Calculated properties

With r²SCAN+rVV10, we obtain for the cubic Si(110)/tetragonal AlInP2(112) [zincblende (110)] heterointerface, lattice match 2 (remark: not checked against measurements) a valence offset (film less substrate) of 0.35 eV and a conduction offset (film less substrate) of -0.71 eV. Calculations on V3B2 on AlGaN2(0001) with r²SCAN with HSE06 band edges (remark: this method failed its lab check) yield an electron barrier of 1.25 eV and a hole barrier of 2.93 eV. Calculations on hexagonal Zr(0001)/body-centered tetragonal In(101) with r²SCAN+rVV10 yield a work of separation of 2.73 J/m², a shortest distance across of 3.11 Å and a contact potential of 0.36 eV. Calculations on tetragonal CuAl2(110)/orthorhombic ScAlN2(010) [wurtzite (10-10)] with r²SCAN+rVV10 yield a shortest distance across of 1.85 Å and an interface dipole of 2.77 eV. Calculations on the AlAs/GaAs(001) heterojunction with an interfacial H interstitial (1.56×10¹⁴ atoms/cm²) with DFT-HSE06 (remark: a nearly equal site gives another shift) yield an energy relative to the main interface site (as an interstitial, in the interior of GaAs) of 0.10 eV, an energy relative to the main interface site (as an interstitial, in the interface) of 0.00 eV and an energy relative to the main interface site (as an interstitial, in the interior of AlAs) of -0.03 eV. Calculations on Rh(001)/Sn-terminated CaSnO3(010) with r²SCAN+rVV10 (remark: this method failed a lab check: a work of adhesion's change between two substrates) yield a work of separation of 2.25 J/m², a work of adhesion (at most twice the metal's surface energy) of 2.25 J/m² and a contact angle of 106 degrees. Calculations on Pm-3m CuAu3(110) on F-43m YNiBi(110) with r²SCAN+rVV10 with HSE06 band edges (remark: this method failed a lab check: a barrier's change between two metals on one substrate) yield an electron barrier of 0.21 eV and a hole barrier of 0.01 eV. Calculations on P21/c Bi2O3(010) on P42/mnm ZnF2(101) with r²SCAN+rVV10 with HSE06 band edges yield a valence offset (film less substrate) of 3.04 eV. Calculations on P4/nmm ZrS(001) on P-3m1 PtS2(0001) with r²SCAN+rVV10 yield a shortest distance across of 2.83 Å and an interface dipole of -1.82 eV. Calculations on the β-WP2(010)/antiperovskite K3AuO(110) contact with r²SCAN+rVV10 with HSE06 band edges (remark: this method failed a lab check: a barrier's change between two metals on one substrate) yield an electron barrier of 0.92 eV and a hole barrier of 0.49 eV. With r²SCAN+rVV10 with HSE06 band edges, we obtain for the tetragonal BaCu2O2(001)/cubic Na2Se(111) heterointerface a valence offset (film less substrate) of 0.91 eV and a conduction offset (film less substrate) of 0.54 eV. With r²SCAN+rVV10 with HSE06 band edges, we obtain for the cubic Ge(110)/trigonal Si3N4(10-10) heterointerface a valence offset (film less substrate) of 2.00 eV and a conduction offset (film less substrate) of -3.47 eV. Calculations on Cmcm ZrGe2(010) on I41/amd NbBO4(110) with r²SCAN+rVV10 (remark: this method failed a lab check: work of separation) yield a work of separation of 1.73 J/m². Calculations on MoSTe on Mo0.25W0.75S2 with r²SCAN+rVV10 with HSE06 band edges yield an electron barrier from the lower sheet into the upper of 0.606 eV. Calculations on Im-3m Ta(110) on F-43m HfPdSn(110) with r²SCAN+rVV10 (remark: this method failed a lab check: work of separation) yield a work of separation of 4.24 J/m². Calculations on hexagonal NiSb(0001)/hexagonal Si3N4(0001) with r²SCAN+rVV10 yield a shortest distance across of 1.88 Å and an interface dipole of -1.32 eV.